With r²SCAN, we obtain for Np2LaLi3S6 (space group C2/m) a separation of the two highest valence bands in the VBM spin channel of 0.00 eV.

With r²SCAN+rVV10, we obtain for AuHgRb2Cl6 (space group C2/m) a separation of the two highest valence bands in the VBM spin channel of 1.46 eV.

With r²SCAN, we obtain for NpCaLiN3 (space group P21/m) a separation of the two highest valence bands in the VBM spin channel of 0.05 eV.

With r²SCAN+U, we obtain for weberite-type U2Ba2O7 a separation of the two highest valence bands in the VBM spin channel of 0.00 eV and a ΔE to VB top of opposite spin of 0.11 eV.

With r²SCAN+rVV10, we obtain for OsTlH2Br8 (space group C2/m) a separation of the two highest valence bands in the VBM spin channel of 0.06 eV.

Calculations on Tl2CdMnCl6 (space group R-3) with r²SCAN+U+rVV10 yield a separation of the two highest valence bands in the VBM spin channel of 0.40 eV.

With r²SCAN, we obtain for PbAgLi2F8 (space group Cmmm) a separation of the two highest valence bands in the VBM spin channel of 0.15 eV.

With r²SCAN, we obtain for PuPdCd2O6 (space group C2/m) a separation of the two highest valence bands in the VBM spin channel of 0.03 eV.

Calculations on MnCsI2Br (space group I4cm) with r²SCAN+U+rVV10 yield a separation of the two highest valence bands in the VBM spin channel of 0.06 eV.

Calculations on TcKF5 (space group C2/c) with r²SCAN yield a separation of the two highest valence bands in the VBM spin channel of 0.44 eV.

With r²SCAN+rVV10, we obtain for AgNpBr5 (space group C2/c) a separation of the two highest valence bands in the VBM spin channel of 0.04 eV.

With r²SCAN+rVV10, we obtain for C12H9N2O5PV (space group P21/m) a separation of the two highest valence bands in the VBM spin channel of 1.43 eV.

With r²SCAN+U, we obtain for PtCrTaO6 (space group P42nm) a separation of the two highest valence bands in the VBM spin channel of 0.00 eV.

Calculations on MnCsBr2Cl (space group P4/mmm) with r²SCAN+U+rVV10 yield a separation of the two highest valence bands in the VBM spin channel of 0.02 eV.

Calculations on MnCu2O4 (space group I41/amd) with r²SCAN+U yield a separation of the two highest valence bands in the VBM spin channel of 0.11 eV.

Calculations on RbMgPuBr6 (space group P-31c) with r²SCAN+rVV10 yield a separation of the two highest valence bands in the VBM spin channel of 0.00 eV and a ΔE to VB top of opposite spin of 1.83 eV.

With r²SCAN+rVV10, we obtain for EuCeLiSe3 (space group Cmcm) a separation of the two highest valence bands in the VBM spin channel of 0.00 eV and a ΔE to VB top of opposite spin of 1.84 eV.

Calculations on VMgO2 (space group Fd-3m) with r²SCAN+U yield a separation of the two highest valence bands in the VBM spin channel of 0.03 eV.

Calculations on IrKHCl6 (space group P1) with r²SCAN+rVV10 yield a separation of the two highest valence bands in the VBM spin channel of 0.01 eV.

Calculations on Tl3Mn2SnF9 (space group P-3m1) with r²SCAN+U yield a separation of the two highest valence bands in the VBM spin channel of 0.62 eV.

With r²SCAN+rVV10, we obtain for Y2CeCs3Se6 (space group C2/m) a separation of the two highest valence bands in the VBM spin channel of 1.48 eV and a ΔE to VB top of opposite spin of 1.44 eV.

With r²SCAN+U, we obtain for CaMnO3 (space group Pnma) a separation of the two highest valence bands in the VBM spin channel of 0.00 eV.

With r²SCAN, we obtain for K2RuW3O12 (space group R-3m) a separation of the two highest valence bands in the VBM spin channel of 0.59 eV.

Calculations on CrLi2O2 (space group Immm) with r²SCAN+U yield a separation of the two highest valence bands in the VBM spin channel of 0.11 eV.

With r²SCAN+U, we obtain for ZrMnCa2O6 (space group P21/c) a separation of the two highest valence bands in the VBM spin channel of 0.00 eV.

With r²SCAN+U+rVV10, we obtain for MnBe2CsCl8 (space group P-1) a separation of the two highest valence bands in the VBM spin channel of 0.16 eV and a ΔE to VB top of opposite spin of 0.20 eV.

With r²SCAN+rVV10, we obtain for C28H34CoN4O12 (space group P-1) a separation of the two highest valence bands in the VBM spin channel of 0.03 eV and a ΔE to VB top of opposite spin of 0.40 eV.

With r²SCAN+U, we obtain for Ba2Mn(AsO4)2 (space group P-1) a separation of the two highest valence bands in the VBM spin channel of 1.13 eV.

With r²SCAN, we obtain for CuGdRaS3 (space group Cmcm) a separation of the two highest valence bands in the VBM spin channel of 0.06 eV.

Calculations on MnTl3Cl6 (space group P-1) with r²SCAN+U+rVV10 yield a separation of the two highest valence bands in the VBM spin channel of 0.02 eV.

With r²SCAN+U, we obtain for A-site-ordered perovskite Fe4Cu3NdO12 a separation of the two highest valence bands in the VBM spin channel of 0.00 eV.

With r²SCAN+U+rVV10, we obtain for CoNaKBr4 (space group P21/m) a separation of the two highest valence bands in the VBM spin channel of 0.00 eV.